Computed values

At the r2SCAN+rVV10 level, Cu_6 cluster supported on a WS2 monolayer (lowest heaped or upright form) shows a min. d(Cu–Cu), intracluster of 2.34 Å, a closest contact with a surface S atom of 2.22 Å, a cluster net charge from Bader analysis of 0.69 e, a Hirshfeld net spin population N↑ − N↓ of the cluster of 0.0 Bohr magnetons and an adhesion energy relative to the free cluster frozen in its supported geometry (positive = bound) of 3.39 eV.